- the reaction Ta(NH3)F2* → Ta(NH2)(HF)F* on N-terminated ε-TaN(10-11): r²SCAN+rVV10//rev-vdW-DF2 (remark: this method puts whole depositions too far uphill) surface reaction energy ΔE, each adsorbate in its own cell 1.31 eV